Simulation summary

Crystal & Space group & Functional & Total magnetic moment per atom [μB/atom] \\
\hline
In2AsP & P-4m2 & hybrid DFT (HSE06) & 0.00 \\
BaCu2Sb4 & Fddd & r2SCAN+rVV10 & 0.00 \\
indium tin oxide (In$_{3}$SnO$_{6}$) & R3, No. 146 & DFT (r2SCAN) & 0.00 \\
calcium tin oxide (Ca$_{2}$Sn$_{3}$O$_{8}$) & C2/m, No. 12 & DFT (r2SCAN) & 0.00 \\